[HSE06 + spin-orbit coupling] Na2W4O13 (C2/m), holes: thermoelectric power at 600 K and a carrier density of 1e+18 cm⁻³ = 751 μV/K, thermoelectric power at 600 K and a carrier density of 1e+19 cm⁻³ = 552 μV/K, thermoelectric power at 600 K and a carrier density of 1e+20 cm⁻³ = 354 μV/K, thermoelectric power at 600 K and a carrier density of 1e+21 cm⁻³ = 156 μV/K
[HSE06 + spin-orbit coupling] Ba3Ge6O9N4 (P3), electrons: thermoelectric power at 600 K and a carrier density of 1e+18 cm⁻³ = -464 μV/K, thermoelectric power at 600 K and a carrier density of 1e+19 cm⁻³ = -270 μV/K, thermoelectric power at 600 K and a carrier density of 1e+20 cm⁻³ = -105 μV/K